With r2SCAN+rVV10, we obtain for trigonal GaGeAsS (P3m1) a shear modulus of 22.3 GPa, a Young's modulus of 54.9 GPa, a Poisson ratio of 0.23, a density of 4.49 g/cm³, a hydrostatic bulk modulus of 24.9 GPa and a universal anisotropy index of 4.9.

Calculations on orthorhombic SrMg7Al5 (Imm2) with r2SCAN yield a shear modulus of 31.7 GPa, a Young's modulus of 78.7 GPa, a Poisson ratio of 0.24, a density of 2.35 g/cm³, a hydrostatic bulk modulus of 50.3 GPa and a universal anisotropy index of 0.09.

Calculations on cubic MgTiAuZn (F-43m) with r2SCAN yield an interband ε2 (3 eV) of 9.0 and an interband ε2 (5 eV) of 11.

With r2SCAN+rVV10, we obtain for monoclinic FeNb2VSe10 (Pm) a states at the Fermi level per eV per atom of its element (Fe 3d) of 0.57, a states at the Fermi level per eV per atom of its element (Nb 4d) of 0.52, a states at the Fermi level per eV per atom of its element (V 3d) of 0.50 and a states at the Fermi level per eV per atom of its element (Se 4p) of 0.23.

Calculations on monoclinic CsFeP2S7 (C2) with r2SCAN+rVV10 yield an electron mass (along a) of 2.3 m_e and an electron mass (along b) of 17 m_e.

Calculations on AcCuPuO6 (C2) with HSE06 yield a theoretical band gap of 2.5 eV.

Calculations on Na2Ag2NpSe4 (C2/m) with r2SCAN yield a hole mass (along b) of 0.37 m_e, a hole mass (at 17° from [10−1]) of 2.5 m_e and a hole mass (at 23° from [101]) of 5.0 m_e.

Calculations on tetragonal Y2AuAl2 (P4/mbm) with r2SCAN yield a plasma frequency of 2.85 eV, a rms Fermi velocity of 3.20 ×10⁵ m/s, a resistivity times mean free path of 20.5 ×10⁻¹⁶ Ω m², a lowest plasma frequency of 2.77 eV, a highest plasma frequency of 3.01 eV and a resistivity times mean free path along best axis of 17.2 ×10⁻¹⁶ Ω m².